Calculated properties

With B3LYP-D4/C-PCM, we obtain for the second transition state in the aqueous cleavage of the B-O bond of BF2-OSi(OH)3 (a cluster model of borosilicate glass) by HO2⁻ (keeping its O-O bond) (3 further explicit waters, etchant at 1 mol/L, associative path; at this point: H transfer) a B(central)–O(leaving) bond length of 1.499 Å and an imaginary frequency magnitude of 474 cm-1.
With transition-state theory on PBE0-D3(BJ) on r²SCAN+rVV10 geometries, we obtain for one HF molecule in As2Se3 in non-crystalline form (remark: not checked against measurements; a learned potential made the glass; may hold only below about 10^3 Pa; uncertain by an order of magnitude or more; a real film may be far more permeable; in some cells a lower path may be missing, or the gas only turns or shifts at the saddle) a log10 permeability in mol/(m s Pa) at 25 °C (dilute-gas limit, median of 5 cells) of -19.4.
Calculations on Zn_4 on H-terminated Si(100)-(2×1), one H per dimer atom (before reaction with the surface) with HSE06+D3(BJ)//r²SCAN+rVV10 (remark: the same calculation in r2SCAN+rVV10 missed its lab check) yield an energy difference between heaped or upright and flat-lying structures (former minus latter) of -0.03 eV.
With r²SCAN+rVV10, we obtain for a C atom (bonded to 2 H, C and Ru) of intact adsorbed RuCpEt(CO)2 on clean Cu(111) (coverage = 1.14/nm2) a carbon–hydrogen bond length of 1.09 Å, a carbon–carbon bond length of 1.51 Å, a carbon–ruthenium bond length of 2.20 Å and a height z (z = 0 at the top heavy atom of the adsorbate-free surface) of 3.8 Å.
Calculations on a 4-layer stack of GaS in AbbA BccB CbbC BccB stacking (sites lettered from the bottom, anions in capitals) with HSE06 on r²SCAN+rVV10 geometries (remark: not checked against measurements) yield a VBM at Γ relative to the vacuum level above of -6.282 eV, a layer-projected weight of the valence band maximum (VBM) on layer 1 from the bottom of 14 %, a layer-projected weight of the valence band maximum (VBM) on layer 2 from the bottom of 37 %, a layer-projected weight of the valence band maximum (VBM) on layer 3 from the bottom of 36 %, a layer-projected weight of the valence band maximum (VBM) on layer 4 from the bottom of 13 % and an E_C(M) − E_vac,top of -3.746 eV.
Calculations on TiCpCl3 adsorbed on Al-terminated γ-TiAl(110) precovered with 3.7 CH3CH(CH2)CH3 per nm² (in-plane cell area 1.37 nm²) with RPBE//rev-vdW-DF2 (remark: the same calculation in rev-vdW-DF2 missed its lab check on clean surfaces; the surface itself rearranges; may include a further rebuilding of the surface) yield an adsorption energy, with more negative values meaning stronger binding of 0.43 eV.
With ωB97M-V//ωB97X-D3(BJ), we obtain for the gas-phase formation of W(CH3O)3Br2 and HBr from W(CH3O)2Br3 and CH3OH by protonolysis (remark: this method missed its lab check on transition metals' reaction enthalpies; strong spin-orbit coupling is left out) an enthalpy of reaction at 298 K of 9.9 kJ/mol, a Gibbs free energy of the products relative to the reactants at 100 °C and 1 bar of 16.3 kJ/mol, a Gibbs free energy of the products relative to the reactants at 200 °C and 1 bar of 18.0 kJ/mol, a Gibbs free energy of the products relative to the reactants at 300 °C and 1 bar of 19.5 kJ/mol and a Gibbs free energy of the products relative to the reactants at 400 °C and 1 bar of 21.0 kJ/mol.
With DD-r²SCAN, we obtain for the hydrogen-magnesium pair (H_i–Mg_C) in cubic diamond (C) (lowest-energy configuration for each charge state) a relaxation volume in charge state 0 of 12.8 Å^3, a minimum dE_f/dε over defect orientations for biaxial tensile strain in the (001) plane, charge state 0 of -709 meV/%, a biaxial strain coefficient of the defect formation energy ((001) plane, tensile positive), highest value over all orientations, charge state 0 of -632 meV/%, a strain derivative of the defect formation energy for uniaxial stress along [110] (tensile strain positive), charge state 0, minimum over defect orientations of -405 meV/% and a highest slope of formation energy vs. tensile strain among defect orientations, uniaxial stress along [110], charge 0 of -255 meV/%.
Calculations on a Si atom (bonded to 4 N at 1.67 to 1.90 Å; 3.3 Å from the defect's centre; 2.4 Å into the amorphous Si3N4 from the interface) at a Si dangling bond (backed by three N) with Al in place of the Si (charge +2; 1.4 Å into the amorphous Si3N4 from the interface) in a stack of SiO2/Si3N4 with r²SCAN ΔSCF on HSE06 geometries (remark: atoms' shifts narrowly missed their lab check; one small model of the interface; atoms move off their sites; a final state kept from drawing electrons into an empty level; the frozen core made Si's shifts 12% too large in test molecules) yield a Si 2p CLS vs. mean BE inside defect-free a-Si3N4 of 2.32 eV.
Calculations on a free-standing HfO2 slab (parent phase: monoclinic P21/c, orientation: (001), cation layers: 6) (2×1 cell, bare faces, 2 lutetium in place of hafnium and 1 oxygen vacancy per 53 Å² cell, dopants in the first cation layer from the surface) with r²SCAN on r²SCAN+rVV10 geometries (remark: not checked against measurements) yield a Lu substitution energy, bixbyite-structure Lu2O3 consumed and monoclinic HfO2 produced of -0.016 eV per Lu and a change in the vacuum level difference across the slab relative to the undoped slab (surface closer to the dopants minus surface farther away) of -0.41 eV.
With DD-r²SCAN, we obtain for the vacancy-fluorine pair (V_In–F_O) in bixbyite In2O3 (In site, CN = 6 (O), d_avg = 2.19 Å, M = 2 μB (q = +2), 1 μB (q = +1)) (remark: the same atoms are lower as another defect) a (2+/1+) CTL above the VBM of 1.17 eV and a (2+/1+) CTL below the CBM of 2.35 eV.
Calculations on the SiI2CH2CHCH2* → CH2CHCH2* + SiI2* step on the Ni/Si-terminated NiSi(010) slab (bulk axes ordered b < a < c) with RPBE//rev-vdW-DF2 (remark: further bonds break past the saddle) yield an activation barrier relative to the adsorbed reactant of 1.49 eV.
With optB88-vdW on rev-vdW-DF2 geometries, we obtain for an ordered monolayer of the amine C18H39N (R-NH2 → RNH2*, R = octadecyl) on bare Al(111) (remark: not checked against measurements; a thicker slab binds a little more weakly; a small difference, which magnifies errors) a differential reaction energy per molecule from 3.63 to 4.15 molecules/nm² (negative = favorable) of -2.4 eV and a differential reaction energy per molecule from 4.15 to 4.84 molecules/nm² (negative = favorable) of -2.2 eV.
Calculations on a C atom (bonded to H, O and 2 C) of intact adsorbed AlMe2(OiPr) on (0001) face of SiC (4H polytype) bearing one OH per uppermost Si atom (coverage = 1.02/nm2) with r²SCAN on r²SCAN+rVV10 geometries (remark: an idealized termination) yield a C Bader charge (ground state) of 0.51 e, a QTAIM charge of C in the presence of the core hole, including the hole's charge of -0.57 e and an increase in the adsorbate's Bader electron population with the core hole (an overestimate of the charge transfer) of 0.09.
Calculations on the gas-phase ligand exchange Ta((CH3)3CN)(N(CH3)2)3 + AlH(CH3)2 → TaH((CH3)3CN)(N(CH3)2)2 + Al(N(CH3)2)(CH3)2 with ωB97M-V//ωB97X-D3(BJ) (remark: not checked against measurements) yield an enthalpy of reaction at 298 K of -7.1 kJ/mol, a Gibbs free energy of the products relative to the reactants at 100 °C and 1 bar of -12.9 kJ/mol, a Gibbs free energy of the products relative to the reactants at 200 °C and 1 bar of -14.8 kJ/mol, a Gibbs free energy of the products relative to the reactants at 300 °C and 1 bar of -16.7 kJ/mol and a Gibbs free energy of the products relative to the reactants at 400 °C and 1 bar of -18.7 kJ/mol.
Calculations on the elementary step WBr5* → WBr4* + Br* on the Si termination of tetragonal WSi2(112) at 5.6 nm⁻² I precoverage (in-plane cell area 1.24 nm²) with harmonic transition-state theory on rev-vdW-DF2 (remark: this method missed its lab check on clean surfaces' barriers; the surface itself rearranges; the layer has a lower arrangement that the search missed; the layer rearranges into a higher form than its reference, and a lower one may exist; may include a further rebuilding of the surface; may be too fast, as any rise to the separated fragments isn't counted) yield a log10(k_f/s⁻¹) at 200 °C of 7.4, a log10(k_f/s⁻¹) at 300 °C of 8.3 and a log10(k_f/s⁻¹) at 400 °C of 8.9.
Calculations on Te on O's site in wurtzite ZnO in P63mc (in its lowest form at each charge) with r²SCAN (remark: not checked against measurements) yield a relaxation volume for q = +1, E_F at the VBM of 22.3 Å^3, a relaxation volume in charge state +1 with the Fermi level at the conduction band minimum of 23.9 Å^3, a gradient of formation energy against tensile biaxial strain, (001) plane, charge +1, p-type limit (E_F at VBM) of -224 meV/% and a strain sensitivity of the charged-state formation energy at the VBM, q = +1, uniaxial tensile stress along [100], signed per unit tensile strain of -59 meV/%.
With DD-PBE0 on r²SCAN geometries, we obtain for Co_i in a-SiCN:H ([H] = 21 at.%) (in charge state -1, E_F = (E_VBM + E_CBM)/2, averaged over the most favourable site per cell) (remark: not checked against measurements; the glass is a bond-switching model; the guest binds to a flaw of the glass in some cells; the glass settled further in some cells) a solution energy relative to a free Co atom of -2.38 eV.
Calculations on Se_S–V_S complex with both defects in the same S plane of free-standing monolayer 2H-MoS2 with HSE (remark: not checked against measurements) yield a neutral defect formation energy (solid selenium and α-sulfur references) of 3.21 eV.
Calculations on a shorted capacitor of wurtzite Al0.67Sc0.33N (0001) between Mo(110) electrodes (8 cation planes thick, ordered alloy with zigzag chains of the rarer cation, bcc Mo strained to fit the film, abrupt single-domain model, with 1/3 N added for each outermost cation at its top interface, polarized away from the top interface) with PBEsol with a finer k-mesh on r²SCAN+rVV10 geometries (remark: the same calculation in HSE06 missed its lab check; an electrode reconstructed) yield an electron SBH at the interface on the tail side of the polarization vector of 0.93 eV, an electron barrier Φ_e at the interface with positive bound polarization charge of 1.16 eV, a Schottky barrier for holes Φ_Bp (P away from the contact) of 1.91 eV and an E_F − E_V at the interface that the polarisation points towards of 1.68 eV.
Calculations on an F atom (bonded to Ta; one of 3 alike) of intact adsorbed TaF5 on clean Si-Co-Si trilayer-terminated CoSi2(111) (coverage = 0.91/nm2) with PBEsol ΔSCF on r²SCAN+rVV10 geometries (remark: its lab check passed, but had no case like this; partly dissociated, with a bond stretched by over 18%) yield a F 1s BE (vs. E_F, one-point calibration to experiment) of 684.99 eV.
Calculations on the gas-phase reaction Rh(hfac)(CO)2 + HCl → RhCl(CO)2 + Hhfac (Hhfac: hexafluoroacetylacetone (enol), hfac: hexafluoroacetylacetonate) with r²SCAN-D4//ωB97X-D3(BJ) (remark: the same calculation in ωB97M-V missed its lab check on activation energies; the saddle lies below the separated products) yield an enthalpy barrier at 298 K with respect to the free reactants on the singlet potential energy surface of 51.3 kJ/mol.
With LC-ωPBE-D3(BJ)/SMD//B3LYP-D4 with no outer waters, we obtain for the aqueous conversion of [Zr(C9H6NO)(OH)(H2O)4]²⁺ (distorted pentagonal bipyramidal, singlet, ligand bound by 1 phenolic O and 1 ring N) to [Zr(C9H7NO)(OH)2(H2O)4]²⁺ (pentagonal bipyramidal, singlet, ligand bound by 1 phenolic O, protonated at ring N) (balanced by liquid water; ligand, in any protonation state: 8-hydroxyquinolinate) (remark: not checked against measurements) a ΔG° at 25 °C of 13.6 kJ/mol.
With HSE06 ΔSCF on r²SCAN+rVV10 geometries, we obtain for a Cl atom (bonded to Si, and to Zr of the surface; accepting an H bond from O) of intact adsorbed Si(nPr)Cl3 on hydroxyl-covered monoclinic ZrO2(-111) with a bridging OH density of 4.5 × 10¹⁴ cm⁻² (coverage = 0.75/nm2) (remark: not checked against measurements; partly dissociated, with a bond stretched by over 18%; at best metastable, as a reacted form is lower; a bond of the surface opens) a ΔBE(Cl 2p3/2) relative to Cl bonded to Si in gas-phase Si(nPr)Cl3 of -2.52 eV.